Computed values

We ran DFT (PBE) on the (001) surface of Ir2SbAsS2 (P21) (5.9 Å film) and found that its computed Eg (direct) is 0.502 eV.

We ran DFT (LDA) on Ta2O5(010) surface (Pmmn) (19.5 Å thick) and found that its ionisation energy is 5.79 eV.

We ran DFT (LDA) on the point defect Ge(B) in Al5BN6 (R3) (1-in-4 replacement) and found that its cell spin magnetic moment is 1 Bohr magnetons and its highest spin magnetic moment among all atomic sites is 0.452 Bohr magnetons.

We ran DFT (PBEsol) on the point defect Zn(Cd) in Cs4CdAsP (R3m) (1-in-4 replacement) and found that its substitution energy is -0.22 eV.

We ran DFT (PBEsol) on rutile WO2(001) surface (8.0 Å thick) and found that its DOS within ~0.2 eV of EF is 0.478 states/eV per atom.

When a two-dimensional structure of monoclinic GaTe (C2/m) (1 ML) is calculated with GLLB-SC, the electron effective mass is 0.32 m_0.

When TaTi2NbO8 (Pmmm) is calculated with hybrid DFT (HSE06), the highest spin magnetic moment among all atomic sites is 0.624 Bohr magnetons.

We ran HSE06@PBE on PbCdBr4 (P2/m) and found that its computed band gap Eg is 3.54 eV.

We ran DFT (r2SCAN) on the point defect H(i)[0] in TiRu2NbO8 (Cmmm) (supercell of 24 atoms) and found that its maximum host-atom displacement is 0.296 Å.

We ran MACE-MPA-0 (machine-learned potential) on TiIrO4 (Cmmm) (remark: without LO-TO splitting) and found that its highest Γ-point phonon frequency is 664 1/cm.

When a neutral Ge interstitial in R8 Ge (R-3) (32-atom cell) is calculated with DFT (PBEsol), the maximum host-atom displacement is 1.072 Å.

We ran PBE+D3(BJ) on GaAl2AsSb2(100) surface (Imm2) (6.4 Å thick) (remark: doubtful: the gap is so narrow that the bands may be crossed or inverted) and found that its computed Eg (direct) is 0.480 eV.